Simulation summary

According to G0W0 from r²SCAN, before the exciton, orthorhombic TiP2S6 (Fdd2, orthorhombic) has a calculated G₀W₀ quasiparticle gap (excitonic effects neglected) of 2.62 eV.

According to G0W0 from r²SCAN, before the exciton, tetragonal H2SiO2 (P41212, tetragonal) has a calculated G₀W₀ quasiparticle gap (excitonic effects neglected) of 11.07 eV.

At the G0W0 from r²SCAN, before the exciton level, Cs3Ca3H2Br7 (P4/mmm) shows a calculated G₀W₀ quasiparticle gap (excitonic effects neglected) of 6.56 eV.

According to G0W0 from r²SCAN, before the exciton, melilite-type Be2Y2SiO7 has a calculated G₀W₀ quasiparticle gap (excitonic effects neglected) of 8.01 eV.